Simulation summary

Cs2Na3LiBiAs (Pm) was studied in r2SCAN+D3(BJ), where its ΔHf equals -0.54 eV atom⁻¹.
Within PBEsol, NaLa2TaS4O2 (P1) is found to have a ΔHf of -2.15 eV atom⁻¹.
Within LDA, IrGaO4 (I41md) is found to have a ΔHf of -1.60 eV atom⁻¹.
Within MS0, CaMgLa2 (Pmm2) is found to have a ΔHf of 0.02 eV atom⁻¹.
SrMnIrAs2 (F222) was studied in LDA (remark: doubtful: it includes the strain energy of another functional's geometry), where its ΔHf equals -0.59 eV atom⁻¹.
ordered Sn0.1Ge0.9 (Cm) was studied in HSE06, where its ΔHf equals 0.02 eV atom⁻¹.
BaIn2PbCl6 (R3) was studied in PBEsol, where its ΔHf equals -1.42 eV atom⁻¹.
TiPt5 (Cmmm) was studied in SevenNet-l3i5 (machine-learned potential), where its ΔHf equals -0.66 eV atom⁻¹.
Within SevenNet-0 (machine-learned potential), Cu5Ge (R32) is found to have a ΔHf of -0.01 eV atom⁻¹.
Within LDA, NbMoSSe3 (P3m1) (remark: doubtful: it includes the strain energy of another functional's geometry) is found to have a ΔHf of -0.89 eV atom⁻¹.
HfZrV2Sn2 (Cmcm) was studied in r²SCAN, where its ΔHf equals -0.28 eV atom⁻¹.
ordered SrCdSi0.5Ge0.5 (P4mm) was studied in HSE06 (remark: doubtful: it includes the strain energy of another functional's geometry), where its ΔHf equals -0.41 eV atom⁻¹.
Within r2SCAN+SOC, Au4SnSb (P4/mmm) is found to have a ΔHf of 0.04 eV atom⁻¹.
Ca2Cu (I4/mmm) was studied in TM, where its ΔHf equals 0.07 eV atom⁻¹.
Cd3Hg2S4Te (Imm2) was studied in HSE06, where its ΔHf equals -0.53 eV atom⁻¹.
Within optB86b-vdW, Hg3MoN4 (Pmn21) (remark: doubtful: it includes the strain energy of another functional's geometry) is found to have a ΔHf of 0.49 eV atom⁻¹.